With HSE06 ΔSCF on r2SCAN+rVV10 geometries, we obtain for a surface Hf atom (bonded to 6 O, and to N of the adsorbate; 1.8 Å below the adsorbate-free surface's top heavy atom) beside intact adsorbed SiH3(NEt2) on hydroxylated monoclinic HfO2(-111), with 2.3 terminal OH and 2.3 bridging OH per nm² (coverage 0.76 per nm²) (remark: its lab check passed, but had no case like this; less sure for a transition metal in a compound) a XPS chemical shift of Hf 4f7/2 from the substrate component of 0.11 eV.
With HSE, we obtain for the complex formed by a Si-on-Al substitution and a Mg-on-Al substitution in corundum (alumina) (charge -1, spin 1/2, about C1 symmetry, nucleus: Al with 6 O at 1.83 to 2.01 Å, 3.37 Å from the atom with the most spin) (remark: this charge is never the stable one; the isotropic part lacks core polarization) an isotropic ²⁷Al HFCC of 20.8 MHz and a b(²⁷Al) = (A∥ − A_iso)/2 of 1.19 MHz.
Calculations on a C atom (in CH3; bonded to 3 H, and to 3 Cu of the surface; one of 2 alike) of the adsorbed product of the step AlMe2* → AlMe* + Me* (earlier: AlMe3 monomer dissociates at its bond to Me) on bare Cu(111) (coverage 1.14 per nm²) with r2SCAN ΔSCF on r2SCAN+rVV10 geometries (remark: not checked against measurements; the product may have lower forms) yield a vacuum-referenced C 1s BE shift (adsorbate-free substrate's work function added) from the vapor-phase AlMe3 value for C with bonds to 3 H and Al of -0.91 eV, an initial-state part of the C 1s shift (relative to C bonded to 3 H and Al in gaseous AlMe3, after adding the adsorbate-free surface's work function) of 2.35 eV and a final-state (screening) part of the C 1s shift (relative to C bonded to 3 H and Al in gaseous AlMe3, after adding the adsorbate-free surface's work function) of -3.26 eV.
With transition-state theory on HSE06-D3(BJ)//r2SCAN+rVV10, we obtain for the reaction O-H* + O-La(C5H5)2* → (O)2La(C5H5)* + CpH (later ligand exchange; following O-H* + LaCp3 → O-La(C5H5)2* + CpH; the grafted La is bonded to one O and two OH of the surface) on a-SiO2 at a surface coverage of 4.1 OH/nm² (1.45 nm² cell) (remark: r2SCAN+rVV10 missed its lab check on barriers; a higher saddle may lie on the way; one patch of a glass that a learned potential made) a common logarithm of the barrier-crossing rate coefficient in s⁻¹ at 100 °C of 2.9, a common logarithm of the barrier-crossing rate coefficient in s⁻¹ at 200 °C of 5.0, a common logarithm of the barrier-crossing rate coefficient in s⁻¹ at 300 °C of 6.3 and a common logarithm of the barrier-crossing rate coefficient in s⁻¹ at 400 °C of 7.3.
With LAK ΔSCF on r2SCAN geometries, we obtain for an O atom (neighbours Ga at 1.87 Å (which has 4 O), Ga at 1.87 Å (4 O), Zn at 1.92 Å (4 O); 3.9 Å from the defect) at an O vacancy (charge 0; the missing O was bonded to 3 Ga; nearest metals Ga at 1.4 Å, Ga at 2.2 Å, Ga at 2.8 Å, Zn at 3.3 Å and Ga at 3.3 Å) in a-Ga-Zn-O (cation ratio Ga:Zn = 2:1) (remark: not checked against measurements; a learned potential made the glass) an O 1s XPS binding energy shift vs. the mean over O atoms in the defect-free film of 0.70 eV.
Calculations on the reaction CH3CH2I* → CH2CH2I* + H* on Mo(110) precovered with 5.3 Br per nm² (1.12 nm² cell) with harmonic transition-state theory on optB88-vdW//rev-vdW-DF2 (remark: the same calculation in rev-vdW-DF2 missed its lab check on clean surfaces' barriers; the layer rearranges into a higher form than its reference, and a lower one may exist; the saddle is mainly another motion than the bond's breaking; further bonds break past the saddle) yield a log10 kf(200 °C) in s⁻¹ of 11.0, a log10 kf(300 °C) in s⁻¹ of 11.4 and a log10 kf(400 °C) in s⁻¹ of 11.6.
Calculations on an ordered monolayer of the sulfonic acid C8H18O3S (R-SO3H → RSO3* + ½ H2, R = octyl) on pristine (111) facet of Pt (5 molecules per nm², 1 per cell) with BEEF-vdW on rev-vdW-DF2 geometries (remark: this kind of calculation missed its lab check; such changes were mostly too negative; includes a rearrangement of the surface) yield a work function shift ΔΦ on coating of -2.23 eV.
With RPBE, we obtain for a Zr monomer on Ru(10-10) (remark: the same calculation in r2SCAN+rVV10 missed its lab check on metal adatoms; the program warned about an electronic state; the slab's magnetism may be an artefact) an adsorption energy relative to the free atom (negative = bound) of -6.848 eV.
With harmonic transition-state theory on rev-vdW-DF2, we obtain for CHOH* → HCO* + H* on Rh(100) (remark: this method missed its lab check on barriers; further bonds break past the saddle) a log10 kf(200 °C) in s⁻¹ of 9.4, a log10 kf(300 °C) in s⁻¹ of 10.1, a log10 kf(400 °C) in s⁻¹ of 10.5 and a log10 of the reverse rate constant in s⁻¹ at 300 °C, per site at unit coverages of 3.3.
With RPBE//rev-vdW-DF2, we obtain for dissociation of adsorbed Ir(hfac)(CO)2 into adsorbed Ir(hfac)(CO) and adsorbed CO on Ir(111) carrying 15.5 preadsorbed Zn atoms per nm² (1.61 nm² cell, hfac: hexafluoroacetylacetonate) an energy of the activated complex relative to the reactant in the gas phase of 2.58 eV.
With rev-vdW-DF2, we obtain for the reaction Hf(CH2)(CH3)Cp2* → Hf(CH3)Cp2* + CH2* on Hf/N-terminated HfN(100) (remark: this method puts whole depositions too far uphill) a reaction energy with each species adsorbed separately of 0.34 eV.
Calculations on one Re atom on free-standing graphene with a divacancy rebuilt as three pentagons and three heptagons with r2SCAN+rVV10 (remark: this method missed its lab check) yield a binding energy at the most stable site, relative to the free atom (positive = bound) of 2.06 eV, a saddle-point energy for passing through, measured from the free-atom limit of -0.18 eV, an energy relative to bulk Re at its deepest site of 5.90 eV, an energy of the penetration transition state referenced to bulk Re of 7.78 eV, an energy at the most stable site relative to an adatom on the pristine sheet of -1.89 eV and a relative energy of the pass-through transition state (zero: adatom on pristine sheet) of -0.02 eV.
Calculations on La on Hf's site next to Si on Hf's site in HfZrO4 (space group Pc) (polar orthorhombic phase, Hf and Zr in alternate (001) planes, charge 0, spin 1/2, about C1 symmetry, nucleus: Si with 4 O at 1.66 to 1.69 Å, part of the defect, 3.0 Å from the atom with the most spin) with PBEsol on HSE06 geometries (remark: a lower, rearranged state exists) yield a site spin magnetisation (Voronoi-cell integration) of -0.001 electrons.
Calculations on the H interstitial in bixbyite scandium oxide (net spin 1 μB at charge 0 and 0 μB at charge -1) with r2SCAN + one-dimensional multiphonon theory with HSE06 coupling (remark: one charge is never the lowest (negative U); such values missed their lab check badly, and real capture can be far faster) yield a direct nonradiative multiphonon electron capture cross section at room temperature, initial charge state 0 of 7.5e-21 cm².
With r2SCAN+rVV10, we obtain for EtSH adsorbed on hydroxylated monoclinic ZrO2(001), with 7.5 bridging OH per nm² (coverage 0.93 per nm², intact) (remark: not checked against measurements) an adsorption energy, defined as E(adsorbate/surface) − E(surface) − E(free adsorbate) of -0.89 eV.
Calculations on the complex formed by a missing Al atom and a S-on-N substitution in wurtzite aluminum nitride (space group P63mc) (charge 0, spin 1, about Cs symmetry, nucleus: Al with 3 N at 1.86 to 1.87 Å and 1 S at 2.25 Å, 3.83 Å from the atom with the most spin, mean of 2 alike) with HSE (remark: the isotropic part lacks core polarization) yield an isotropic ²⁷Al HFCC of 1.99 MHz and a b(²⁷Al) = (A∥ − A_iso)/2 of 0.79 MHz.